Simulation summary

formula  case  theory  result
the intermediate in the aqueous cleavage of the Sc-N bond of Sc(OH)F(H2O)-NHSc(OH)2(H2O) (a cluster model of ScN) by F⁻  3 further explicit waters, etchant at 1 mol/L, a path on which the metal first binds the new group; at this point: with the bond whole and a new group other than water on the metal  B3LYP-D4/C-PCM  Sc-N distance (bond to the leaving group) 2.266 Å
product complex of the gas-phase protolysis Sc(Me-amd)3 + HI → Sc(Me-amd)2I + HMe-amd  singlet; HMe-amd: N,N'-dimethylacetamidine, Me-amd: N,N'-dimethylacetamidinate  ωB97X-D3(BJ)  Sc-N distance (bond that the reaction breaks) 2.26 Å; Sc-N Mayer bond order (bond that the reaction breaks) 0.39; H-I distance (bond that the reaction breaks) 2.54 Å; H-I Mayer bond order (bond that the reaction breaks) 0.15; Sc-I distance (bond that the reaction forms) 2.83 Å; Sc-I Mayer bond order (bond that the reaction forms) 0.72